formula & space group & case & method & remark & result \\
\hline
TiZrCuO5 & P2_12_12_1, no. 19 & - & r2SCAN+U+rVV10 & - & formation enthalpy -2.86 eV/atom \\
HfLu2O4Se & R-3m, no. 166 & - & DFT-r2SCAN & - & B0 160 GPa \\
Al2Mn2Ni5Cs2O14 & P-1, no. 2 & - & r2SCAN+U+rVV10 & - & ρ 4.86 g cm⁻³; formation energy with respect to competing phases 79 meV per atom \\
SnIr2Sc3Cs & I4/mmm, no. 139 & - & DFT-r2SCAN & - & volume 30.6 Å³ per atom \\
KCu3Ni3GaP8O28 & P2, no. 3 & - & r2SCAN+U & - & formation enthalpy -2.10 eV/atom \\
Cd2MgO3 & Cmc2_1, no. 36 & - & the study of doping limits (r2SCAN, against HSE06's band edges) & - & n-type pinning energy below the CBM -1.91 eV; p-type Fermi level limit above Ev 0.50 eV; lower of the n-type and p-type doping limits -1.91 eV \\
Mn4CoN4 & I4/mmm, no. 139 & neutral vacant N site & DFT-r2SCAN & - & net moment change per monovacancy (ΔM_vac) 0.70 Bohr magnetons \\
BaSiN2 & Cmce, no. 64 & - & DFT-r2SCAN & - & shear modulus G 41 GPa; Young's modulus (Y) 108 GPa \\
sodium orthovanadate & Imma, no. 74 & (101) facet & DFT-r2SCAN & - & surface energy per unit area 0.33 J/m2 \\
InScMgS4 & Imma, no. 74 & (001) facet & r2SCAN+rVV10 & may be polar & surface energy per unit area 0.91 J/m2 \\
MgY2Te4 & Pnma, no. 62 & - & r2SCAN+rVV10 & - & shear modulus G 18 GPa; Young's modulus (Y) 48 GPa \\
chalcopyrite GaInSb2 & - & (110) facet & r2SCAN+rVV10 & - & E_vac − E_VBM 4.73 eV \\